First-principles data

When monoclinic Pt4GeSi3 in P21/m, No. 11 is calculated with SevenNet-0 (machine-learned potential), the volume per atom is 16 Å³/atom.
When CuMnAs in Pmm2 (+1% biaxial strain in the (001) plane) is calculated with DFT-PBEsol, the volume per atom is 14 Å³/atom.